Simulation summary

gaseous Ni(CO)3(py), name: tricarbonyl(pyridine)nickel by B2GP-PLYP-D3(BJ)//ωB97X-D3(BJ) (remark: not checked against measurements; another form is lower in this method; spin-contaminated) -> adiabatic EA (anion relaxes to weakly associated fragments) -0.02 eV, VDE (fragmented anion, loosely held together) 1.26 eV
gaseous As(SMe)2, name: bis(methanethiolato)arsenic by ωB97M-V//ωB97X-D3(BJ) (remark: not checked against measurements) -> adiabatic electron affinity E_ea 1.76 eV
gaseous In(NMe3), name: (trimethylamine)indium by B2GP-PLYP-D3(BJ)//ωB97X-D3(BJ) (remark: not checked against measurements; another form is lower in this method) -> adiabatic EA (anion relaxes to weakly associated fragments) -0.09 eV, VDE (fragmented anion, loosely held together) 0.32 eV
gaseous GaMe3(thf), name: trimethyl(tetrahydrofuran)gallium by B2GP-PLYP-D3(BJ)//ωB97X-D3(BJ) (remark: not checked against measurements; the ion is at best metastable; a dipole-bound anion wouldn't show in this basis) -> adiabatic EA (anion relaxes to weakly associated fragments) -0.61 eV
gaseous TePh2, name: diphenyltellurium by B2GP-PLYP-D3(BJ)//ωB97X-D3(BJ) (remark: not checked against measurements; the ion is at best metastable) -> adiabatic electron affinity E_ea -0.04 eV, VDE of the anion 1.34 eV
gaseous V(NMe2)2, name: bis(dimethylamido)vanadium by CCSD(T)//ωB97X-D3(BJ) (remark: not checked against measurements; a ground state's spin is unsure) -> adiabatic electron affinity E_ea 0.30 eV, VDE of the anion 0.88 eV
gaseous AsMe2(OiPr), name: isopropoxydimethylarsine by r2SCAN-D4//ωB97X-D3(BJ) (remark: not checked against measurements; the ion is at best metastable) -> adiabatic electron affinity E_ea -0.43 eV, VDE of the anion 0.97 eV